Simulation summary

| Formula | Symmetry | System | Method | Remark | Result |
|---|---|---|---|---|---|
| PdCo2AsTe | No. 11 | - | SevenNet-0 (machine-learned potential) | - | volume per atom 17.3 A^3/atom |
| WCu6Ti5 | No. 65 | - | PET-OMat-S (machine-learned potential) | - | bulk modulus B 135 GPa |
| ordered Rb0.5K0.5C | No. 59 | - | PBEsol+D3 | - | calculated bandgap energy 3.53 eV |
| UFeSn | No. 189 | - | DFT (r2SCAN) | doubtful | volume per atom 20.2 A^3/atom |
| ordered Si0.5Ge1.5N2O | No. 1 | +4.5% biaxial strain in the (001) plane | DFT (r2SCAN) | - | average in-plane stress (σxx + σyy)/2 (tensile > 0) 10.48 GPa |
| Hf2Zr2C3O | No. 166 | at 15 GPa | PET-OMAD-S (machine-learned potential) | - | bulk modulus B 268 GPa |
| Zr3Pd4P4 | No. 121 | - | hybrid DFT (HSE06) | - | calculated bandgap energy 0.00 eV |
| NiNbGe2 | No. 129 | no spin | DFT (LDA) | - | volume per atom 14.4 A^3/atom |